compound	symmetry	system	theory	remark	E_vac − E_VBM [eV]
BiInSe2Te	R3m	sheet, 3 monolayers	HSE06@PBE	doubtful	5.61
α-PtO2	P-3m1	sheet, 2 layers	DFT (LDA)	-	7.05